DFT results

Calculations on tetragonal Te$_4$V$_5$ (I4/m, No. 87) (under +2.25% shear between [001] and [110]) with optB88-vdW yield an average DOS within approximately ±0.2 eV of the Fermi level of 0.660 states/eV per atom, a degree of spin polarisation around E$_F$ of -10.22 % and a largest local magnetic moment (spin contribution) of 0.163 μ_B.
Calculations on CoFe (P-3m1) with PBEsol (remark: not the ground state) yield an average DOS within approximately ±0.2 eV of the Fermi level of 1.364 states/eV per atom, a mean magnitude of the group velocity on the Fermi surface of 2.726 10⁵ m/s, a degree of spin polarisation around E$_F$ of 3.58 % and a largest local magnetic moment (spin contribution) of 1.230 μ_B. When CoFe (Pm-3m) is measured, the ordered moment is 2.8 μB (for Fe, ordered alloy, approximate, neutron diffraction and magnetization).